Calculated properties

* ordered Ga0.875Al0.125As (F-43m), Si at an interstitial site (Si_i), an ordered alloy: r2SCAN meta-GGA Bader charge on Si for defect charge state q = +2 0.33 e, Bader charge on Si for defect charge state q = 0 0.29 e
* ordered AlSb0.125As0.875 (F-43m), Si at the Al position (Si_Al), an ordered alloy, on the 16e site with 3 As + 1 Sb neighbours at a mean 2.49 Å: r2SCAN meta-GGA Bader charge on Si for defect charge state q = +1 0.96 e